crystal	space group	method	cell volume per atom [Å3/atom]
filled skutterudite CaOs4Sb12	Im-3	PET-OMat-S (machine-learned potential)	24.7
MgZn3O4	Pm	PET-OMat-S (machine-learned potential)	12.4